rock salt AlN with Zn on 12.5% of the cation sites and Mo on 4.17% of the cation sites (stress-free, one quasi-random Al40Zn6Mo2N48 cell) was studied in PBEsol (remark: the same calculation in r2SCAN+rVV10 missed its lab check), where its relative energy with respect to the wurtzite phase equals 223.4 meV per formula unit.
Within r2SCAN, layered hexagonal phase of AlN containing calcium at 8.33% and titanium at 8.33% of the cation sites, constrained to stay flat (fully relaxed Al$_{40}$Ca$_4$Ti$_4$N$_{48}$ supercell, one special quasi-random structure) (remark: not checked against measurements) is found to have a relative energy with respect to the wurtzite phase of 190.5 meV per formula unit.
layered hexagonal (held flat) Al0.67Sc0.33N with Ga on 25% of the cation sites (stress-free, one quasi-random Al20Sc16Ga12N48 cell) was studied in PBEsol (remark: not checked against measurements), where its relative energy with respect to the wurtzite phase equals 105.8 meV per formula unit.
zinc blende Al0.67Sc0.33N with Hf on 6.25% of the cation sites and compensating vacancies on 2.08% of the cation sites (stress-free, one quasi-random Al28Sc16Hf3N48 cell) was studied in PBEsol (remark: not checked against measurements), where its relative energy with respect to the wurtzite phase equals 138.8 meV per formula unit.